iron hafnium germanide Fe2HfGe (Fm-3m, #225) / r²SCAN / vibrational free energy (50 K): 38 meV/atom / vibrational free energy (100 K): 36 meV/atom / vibrational free energy (200 K): 23 meV/atom / vibrational free energy (298 K): 0.0 meV/atom / vibrational free energy (600 K): -115 meV/atom / vibrational free energy (1000 K): -325 meV/atom
barium magnesium silicide BaMg4Si3 (P4/mmm, #123) / r²SCAN / vibrational free energy (50 K): 39 meV/atom / vibrational free energy (100 K): 37 meV/atom / vibrational free energy (200 K): 23 meV/atom / vibrational free energy (298 K): -2 meV/atom / vibrational free energy (600 K): -117 meV/atom / vibrational free energy (1000 K): -330 meV/atom
zinc beryllium oxide Zn3BeO4 (Pmn2_1, #31) / r²SCAN / vibrational free energy (50 K): 72 meV/atom / vibrational free energy (100 K): 71 meV/atom / vibrational free energy (200 K): 62 meV/atom / vibrational free energy (298 K): 47 meV/atom / vibrational free energy (600 K): -34 meV/atom / vibrational free energy (1000 K): -196 meV/atom
hafnium disulphide (R-3m, #166) / r2SCAN+rVV10 / vibrational free energy (50 K): 39 meV/atom / vibrational free energy (100 K): 35 meV/atom / vibrational free energy (200 K): 19 meV/atom / vibrational free energy (298 K): -7 meV/atom / vibrational free energy (600 K): -129 meV/atom / vibrational free energy (1000 K): -349 meV/atom
lithium gadolinium phosphide Li3GdP2 (P-3m1, #164) / r²SCAN / vibrational free energy (50 K): 50 meV/atom / vibrational free energy (100 K): 48 meV/atom / vibrational free energy (200 K): 37 meV/atom / vibrational free energy (298 K): 17 meV/atom / vibrational free energy (600 K): -85 meV/atom / vibrational free energy (1000 K): -276 meV/atom
Bi4GeTe7 (P-3m1, #164) / r2SCAN+rVV10 / vibrational free energy (50 K): 14 meV/atom / vibrational free energy (100 K): 4 meV/atom / vibrational free energy (200 K): -30 meV/atom / vibrational free energy (298 K): -76 meV/atom / vibrational free energy (600 K): -262 meV/atom / vibrational free energy (1000 K): -570 meV/atom
thallium samarium sulfide TlSmS2 (R-3m, #166) / r2SCAN+rVV10 / vibrational free energy (50 K): 25 meV/atom / vibrational free energy (100 K): 18 meV/atom / vibrational free energy (200 K): -8 meV/atom / vibrational free energy (298 K): -45 meV/atom / vibrational free energy (600 K): -201 meV/atom / vibrational free energy (1000 K): -469 meV/atom
gallium aluminum oxide Ga2Al4O9 (P-3c1, #165) / r²SCAN / vibrational free energy (50 K): 86 meV/atom / vibrational free energy (100 K): 85 meV/atom / vibrational free energy (200 K): 81 meV/atom / vibrational free energy (298 K): 72 meV/atom / vibrational free energy (600 K): 10 meV/atom / vibrational free energy (1000 K): -124 meV/atom